Relaxed structures from a DFT study of PH2 adsorbed on Al/Cu-terminated θ-CuAl2(101)

They can include metastable forms and reference structures, such as a clean host or a free molecule. Learned potentials proposed many of the starting structures, and made any amorphous part.

A slab (Al48Cu24H2P), relaxed in rev-vdW-DF2 with the first 30 atoms held:
75
Lattice="12.0884 0 0 -3.0221 11.6434 0 0 0 22.5" pbc="T T F"
Al 3.979 2.763 6
Al 10.023 2.763 6
Al 0.957 6.644 6
Al 7.001 6.644 6
Al -2.065 10.525 6
Al 3.979 10.525 6
Cu 0 1.254 6.348
Cu 6.044 1.254 6.348
Cu 3.022 5.135 6.348
Cu 9.066 5.135 6.348
Cu 0 9.016 6.348
Cu 6.044 9.016 6.348
Al 0.957 3.626 6.696
Al 7.001 3.626 6.696
Al 3.979 7.507 6.696
Al 10.023 7.507 6.696
Al 0.957 11.388 6.696
Al 7.001 11.388 6.696
Al 2.065 1.235 7.896
Al 8.11 1.235 7.896
Al -0.957 5.116 7.896
Al 5.088 5.116 7.896
Al 2.065 8.997 7.896
Al 8.11 8.997 7.896
Cu 3.022 3.607 8.244
Cu 9.066 3.607 8.244
Cu 0 7.488 8.244
Cu 6.044 7.488 8.244
Cu 3.022 11.369 8.244
Cu 9.066 11.369 8.244
Al 5.079 2.076 8.589
Al 11.137 2.094 8.595
Al 2.021 5.954 8.589
Al 8.096 5.953 8.608
Al 5.065 9.838 8.593
Al -0.963 9.855 8.597
Al 3.984 7.436 9.75
Al 10 7.485 9.697
Al 7.002 11.341 9.743
Al 0.977 3.561 9.818
Al 7.015 3.559 9.763
Al 0.985 11.316 9.759
Cu 3.026 2.018 10.133
Cu 9.059 2.053 10.143
Cu 6.038 5.925 10.147
Cu 3.004 9.791 10.142
Cu 9.04 9.821 10.117
Cu -0.044 5.925 10.195
Al 1.006 0.461 10.47
Al 6.997 0.497 10.505
Al 4.026 4.341 10.5
Al 10.067 4.379 10.548
Al 0.941 8.241 10.528
Al 6.964 8.296 10.485
Al 2.08 5.872 11.546
Al 11.118 1.937 11.603
Al 5.042 1.99 11.658
Al 8.089 5.923 11.658
Al -1.053 9.732 11.707
Al 5.019 9.775 11.674
Cu 3.075 0.36 12.026
Cu 9.068 0.443 12.025
Cu 6.086 4.315 12.037
Cu 3.053 8.173 12.031
Cu 8.962 8.27 12.001
Cu 0.12 4.203 12.121
Al -1.302 6.776 12.249
Al 7.702 2.513 12.345
Al 4.712 6.405 12.341
Al 7.695 10.346 12.343
Al 1.71 2.374 12.369
Al 1.672 10.233 12.356
P -0.455 5.404 13.967
H 0.499 6.111 14.745
H 10.659 5.102 14.959

A slab (Al48Cu24H2P), relaxed in rev-vdW-DF2 with the first 30 atoms held:
75
Lattice="12.0884 0 0 -3.0221 11.6434 0 0 0 22.5" pbc="T T F"
Al 3.979 2.763 6
Al 10.023 2.763 6
Al 0.957 6.644 6
Al 7.001 6.644 6
Al -2.065 10.525 6
Al 3.979 10.525 6
Cu 0 1.254 6.348
Cu 6.044 1.254 6.348
Cu 3.022 5.135 6.348
Cu 9.066 5.135 6.348
Cu 0 9.016 6.348
Cu 6.044 9.016 6.348
Al 0.957 3.626 6.696
Al 7.001 3.626 6.696
Al 3.979 7.507 6.696
Al 10.023 7.507 6.696
Al 0.957 11.388 6.696
Al 7.001 11.388 6.696
Al 2.065 1.235 7.896
Al 8.11 1.235 7.896
Al -0.957 5.116 7.896
Al 5.088 5.116 7.896
Al 2.065 8.997 7.896
Al 8.11 8.997 7.896
Cu 3.022 3.607 8.244
Cu 9.066 3.607 8.244
Cu 0 7.488 8.244
Cu 6.044 7.488 8.244
Cu 3.022 11.369 8.244
Cu 9.066 11.369 8.244
Al 5.075 2.09 8.575
Al 11.109 2.085 8.585
Al 2.034 5.952 8.573
Al 8.091 5.966 8.586
Al 5.047 9.838 8.591
Al -0.948 9.856 8.627
Al 7.01 3.587 9.725
Al 3.982 7.435 9.73
Al 7.001 11.325 9.748
Al 0.971 3.562 9.755
Al 10.028 7.446 9.756
Al 0.992 11.359 9.792
Cu 9.037 2.035 10.127
Cu -0.029 5.906 10.143
Cu 6.024 5.922 10.142
Cu 9.041 9.804 10.148
Cu 3.035 2.051 10.186
Cu 2.993 9.817 10.174
Al 0.88 0.535 10.466
Al 6.931 0.545 10.535
Al 3.991 4.37 10.514
Al 10.005 4.384 10.496
Al 0.972 8.191 10.472
Al 6.995 8.255 10.503
Al 2.012 5.839 11.64
Al 5.026 9.747 11.635
Al 11.037 2.021 11.666
Al 8.058 5.885 11.654
Al -1.048 9.717 11.666
Al 5.027 2.071 11.777
Cu 2.861 0.392 11.985
Cu 9.051 0.422 12.016
Cu -0.02 4.314 12.034
Cu 6.077 4.329 12.034
Cu 3.035 8.132 11.99
Cu 9.056 8.182 12.034
Al 1.61 2.534 12.33
Al 7.785 2.607 12.292
Al -1.368 6.415 12.345
Al 4.685 6.393 12.336
Al 1.578 10.136 12.28
Al 7.673 10.271 12.341
P 4.962 0.434 13.663
H 6.296 0.432 14.191
H 4.226 0.372 14.882

A slab (Al48Cu24H2P), relaxed in rev-vdW-DF2 with the first 30 atoms held:
75
Lattice="12.0884 0 0 -3.0221 11.6434 0 0 0 22.5" pbc="T T F"
Al 3.979 2.763 6
Al 10.023 2.763 6
Al 0.957 6.644 6
Al 7.001 6.644 6
Al -2.065 10.525 6
Al 3.979 10.525 6
Cu 0 1.254 6.348
Cu 6.044 1.254 6.348
Cu 3.022 5.135 6.348
Cu 9.066 5.135 6.348
Cu 0 9.016 6.348
Cu 6.044 9.016 6.348
Al 0.957 3.626 6.696
Al 7.001 3.626 6.696
Al 3.979 7.507 6.696
Al 10.023 7.507 6.696
Al 0.957 11.388 6.696
Al 7.001 11.388 6.696
Al 2.065 1.235 7.896
Al 8.11 1.235 7.896
Al -0.957 5.116 7.896
Al 5.088 5.116 7.896
Al 2.065 8.997 7.896
Al 8.11 8.997 7.896
Cu 3.022 3.607 8.244
Cu 9.066 3.607 8.244
Cu 0 7.488 8.244
Cu 6.044 7.488 8.244
Cu 3.022 11.369 8.244
Cu 9.066 11.369 8.244
Al 5.064 2.076 8.589
Al 11.142 2.106 8.598
Al 2.046 5.968 8.564
Al 8.073 5.956 8.573
Al -0.988 9.828 8.57
Al 5.072 9.852 8.588
Al 3.995 7.451 9.746
Al 10.002 7.452 9.714
Al 0.977 11.3 9.715
Al 0.982 3.591 9.811
Al 7.007 3.563 9.75
Al 7.017 11.332 9.76
Cu 9.047 2.047 10.135
Cu 6.03 5.918 10.147
Cu 3.018 9.8 10.135
Cu 9.039 9.787 10.145
Cu 3.015 2.027 10.159
Cu -0.025 5.934 10.155
Al 1.004 0.388 10.471
Al 7.012 0.491 10.5
Al 3.998 4.347 10.515
Al 10.03 4.396 10.519
Al 0.963 8.272 10.486
Al 6.981 8.263 10.502
Al 2.079 5.949 11.503
Al 11.08 1.994 11.565
Al 8.065 5.885 11.643
Al 5.046 1.968 11.653
Al -1.015 9.683 11.675
Al 5.032 9.774 11.663
Cu 3.093 0.308 11.967
Cu 9.088 0.432 12.025
Cu 6.066 4.293 12.027
Cu 3.071 8.192 12.026
Cu 9.02 8.203 12.039
Cu -0.015 4.421 12.092
Al 1.655 2.277 12.234
Al 7.701 2.503 12.337
Al 4.698 6.394 12.332
Al -1.352 6.543 12.288
Al 1.695 10.23 12.356
Al 7.678 10.275 12.353
P 1.056 3.759 13.957
H 2.156 4.361 14.631
H 0.417 3.072 15.023

A slab (Al48Cu24H2P), relaxed in rev-vdW-DF2 with the first 30 atoms held:
75
Lattice="12.0884 0 0 -3.0221 11.6434 0 0 0 22.5" pbc="T T F"
Al 3.979 2.763 6
Al 10.023 2.763 6
Al 0.957 6.644 6
Al 7.001 6.644 6
Al -2.065 10.525 6
Al 3.979 10.525 6
Cu 0 1.254 6.348
Cu 6.044 1.254 6.348
Cu 3.022 5.135 6.348
Cu 9.066 5.135 6.348
Cu 0 9.016 6.348
Cu 6.044 9.016 6.348
Al 0.957 3.626 6.696
Al 7.001 3.626 6.696
Al 3.979 7.507 6.696
Al 10.023 7.507 6.696
Al 0.957 11.388 6.696
Al 7.001 11.388 6.696
Al 2.065 1.235 7.896
Al 8.11 1.235 7.896
Al -0.957 5.116 7.896
Al 5.088 5.116 7.896
Al 2.065 8.997 7.896
Al 8.11 8.997 7.896
Cu 3.022 3.607 8.244
Cu 9.066 3.607 8.244
Cu 0 7.488 8.244
Cu 6.044 7.488 8.244
Cu 3.022 11.369 8.244
Cu 9.066 11.369 8.244
Al 5.061 2.082 8.586
Al 11.116 2.073 8.632
Al 2.059 5.968 8.593
Al 8.084 5.957 8.586
Al -0.992 9.834 8.575
Al 5.065 9.843 8.591
Al 0.969 3.601 9.73
Al 7.004 3.565 9.749
Al 10.018 7.451 9.743
Al 0.97 11.315 9.688
Al 3.994 7.455 9.755
Al 6.995 11.327 9.761
Cu -0.024 5.934 10.126
Cu 6.018 5.919 10.138
Cu 9.031 9.803 10.142
Cu 3.025 2.042 10.191
Cu 9.024 2.04 10.155
Cu 3.007 9.812 10.151
Al 0.921 0.518 10.522
Al 4.006 4.324 10.532
Al 10.017 4.391 10.493
Al 0.978 8.242 10.49
Al 6.985 8.255 10.508
Al 6.91 0.54 10.57
Al 8.064 5.884 11.647
Al -1.029 9.674 11.632
Al 5.036 9.77 11.641
Al 11.085 2.044 11.704
Al 2.003 5.859 11.657
Cu 2.996 0.289 11.893
Cu 9.081 0.439 12.035
Al 4.973 2.024 11.954
Cu 6.086 4.333 12.032
Cu -0.031 4.35 12.011
Cu 3.041 8.17 12.025
Cu 9.05 8.183 12.031
Al 7.722 2.552 12.344
Al 1.766 2.764 12.293
Al -1.349 6.445 12.339
Al 4.686 6.398 12.337
Al 1.666 10.254 12.327
Al 7.691 10.283 12.342
P 3.517 2.477 13.951
H 3.135 1.45 14.86
H 3.697 3.549 14.883
